DFT results

| crystal | symmetry | system | method | remark | result |
|---|---|---|---|---|---|
| AgInZr6 | Pm-3 | - | DFT (LDA) | - | density of states within about 0.4 eV of the Fermi energy 1.007 states/eV per atom |
| As2La2O2PdZn | P-4m2 | neutral oxygen vacancy (VO) (site 2 of 2), simulation box of 32 atoms | DFT (PBEsol) | - | density of states within about 0.4 eV of the Fermi energy 0.380 states/eV per atom |
| L12 Rh3Ti | - | - | vdW-DF-C09 | - | density of states within about 0.4 eV of the Fermi energy 0.919 states/eV per atom |
| GaGe3Pd4Y2 | C222 | arsenic-on-germanium substitution (AsGe) (4-fold site), 1 in every 9 substituted | BEEF-vdW | - | density of states within about 0.4 eV of the Fermi energy 0.517 states/eV per atom |
| Al4W | Cm | indium-on-tungsten substitution (InW) (11-fold site), 1 in every 9 substituted | OFR2 | - | density of states within about 0.4 eV of the Fermi energy 0.267 states/eV per atom |
| ordered PtS0.25Se1.75 | P3m1 | neutral hydrogen in an interstitial position (H_{i}), simulation box of 36 atoms | r²SCAN+D3(BJ)-ATM | - | density of states within about 0.4 eV of the Fermi energy 0.161 states/eV per atom |
| Mn2GeS4 | I41/amd | As substituting for S, 1 in 16 | optPBE-vdW | - | density of states within about 0.4 eV of the Fermi energy 0.629 states/eV per atom; spin polarization near the Fermi level -46.74 %; total magnetic moment per cell 14.13 μ_B; maximum local spin moment 1.952 μ_B |
| CuSbSr | P63/mmc | lutetium-on-strontium substitution (LuSr), 25% Lu substitution | DFT (PBEsol) | - | density of states within about 0.4 eV of the Fermi energy 0.333 states/eV per atom |
| Ga3Pd2Sr | P6/mmm | zirconium-on-strontium substitution (ZrSr), 16.7% Zr substitution | GAM | - | density of states within about 0.4 eV of the Fermi energy 0.461 states/eV per atom |
| Hf3Zr2C3N2 | P1 | neutral Hf vacancy (site 3 of 3), 30-atom cell | DFT (r2SCAN) | - | density of states within about 0.4 eV of the Fermi energy 0.151 states/eV per atom |
| TiNiSb | F-43m | Co substituting for Ni, 1 in 8 | hybrid DFT (HSE06) | - | density of states within about 0.4 eV of the Fermi energy 0.613 states/eV per atom |
| SrNi2Al9 | P6/mmm | - | r²SCAN+rVV10 | - | density of states within about 0.4 eV of the Fermi energy 0.325 states/eV per atom |
| N6TiZr5 | C2/m | neutral zirconium vacancy (VZr) (site 2 of 3), simulation box of 36 atoms | HSE12s | - | density of states within about 0.4 eV of the Fermi energy 0.270 states/eV per atom |
| Cu2LaY | Fm-3m | nickel-on-copper substitution (NiCu), 1 in every 16 substituted | DFT (PBEsol) | - | density of states within about 0.4 eV of the Fermi energy 0.873 states/eV per atom |
| Ru5CoAl6 | P4/mmm | neutral Ru vacancy (site 2 of 3), 24-atom cell | HISS | - | density of states within about 0.4 eV of the Fermi energy 0.424 states/eV per atom |
| Al5RhTi | P4/mmm | - | DFT (PBEsol) | - | density of states within about 0.4 eV of the Fermi energy 0.403 states/eV per atom |
| bcc Cr | - | substitutional vanadium, 1 in every 32 substituted | DFT (PBEsol) | - | density of states within about 0.4 eV of the Fermi energy 0.743 states/eV per atom |
| NiTa3 | Pm-3n | neutral tantalum vacancy (VTa), simulation box of 32 atoms | hybrid DFT (HSE06) | - | density of states within about 0.4 eV of the Fermi energy 0.583 states/eV per atom |
| Cu3O5Sr2 | Cmmm | - | optB88-vdW | - | density of states within about 0.4 eV of the Fermi energy 0.272 states/eV per atom |
| Al5CoNi | Cm | - | DFT (PBEsol) | - | density of states within about 0.4 eV of the Fermi energy 0.486 states/eV per atom; spin polarization near the Fermi level -9.51 %; maximum local spin moment 0.534 μ_B |
| 4H-BaCrO3 | P63/mmc | - | DFT (r2SCAN) | not the ground state | density of states within about 0.4 eV of the Fermi energy 0.425 states/eV per atom; spin polarization near the Fermi level 100 %; maximum local spin moment 2.055 μ_B |
| Fe4MgTi | F-43m | niobium-on-titanium substitution (NbTi), 1 in every 4 substituted | optB88-vdW | doubtful | density of states within about 0.4 eV of the Fermi energy 0.855 states/eV per atom; spin polarization near the Fermi level -1.14 %; total magnetic moment per cell 23.47 μ_B; maximum local spin moment 1.772 μ_B |
| AlLa4S2Sb | P2/m | - | hybrid DFT (HSE06) | - | density of states within about 0.4 eV of the Fermi energy 0.392 states/eV per atom |
| InRh2Si | P4/mmm | - | DFT (PBEsol) | - | density of states within about 0.4 eV of the Fermi energy 0.335 states/eV per atom |
| Ni2Si2TiW | P21/m | manganese-on-nickel substitution (MnNi) (site 2 of 2), 1 in every 8 substituted | DFT (r2SCAN) | - | density of states within about 0.4 eV of the Fermi energy 0.545 states/eV per atom |
| Mg3Y3IrCuZn | P3 | - | DFT (r2SCAN) | - | density of states within about 0.4 eV of the Fermi energy 0.747 states/eV per atom |
| RuTlOCl4 | - | Se substituting for Cl in a sheet, 1 in 16 | DFT (r2SCAN) | - | density of states within about 0.4 eV of the Fermi energy 0.349 states/eV per atom |
| CuGa2Te4 | P-42m | iodine-on-tellurium substitution (ITe), 1 in every 16 substituted | DFT (r2SCAN) | - | density of states within about 0.4 eV of the Fermi energy 0.424 states/eV per atom |
| Cu3InO2 | Ibam | - | DFT (LDA) | - | density of states within about 0.4 eV of the Fermi energy 0.139 states/eV per atom |
| Y2Pt3CuGe4 | P-4m2 | neutral Y-on-Pt antisite (5-fold site), 30-atom cell | r²SCAN+SOC | - | density of states within about 0.4 eV of the Fermi energy 0.368 states/eV per atom |
| GaIr2Mn3Pt10 | Pmm2 | distant dopant pair | DFT (PBEsol) | - | density of states within about 0.4 eV of the Fermi energy 0.798 states/eV per atom; spin polarization near the Fermi level 37.11 %; total magnetic moment per cell 11.29 μ_B; maximum local spin moment 3.565 μ_B; defect–defect interaction energy (negative if attractive) 0.096 eV |
| Y2Co2Ga | P4/mbm | neutral Co-on-Ga antisite, 30-atom cell | BEEF-vdW | doubtful | density of states within about 0.4 eV of the Fermi energy 0.981 states/eV per atom; spin polarization near the Fermi level 3.27 %; total magnetic moment per cell 1.047 μ_B; maximum local spin moment 1.719 μ_B |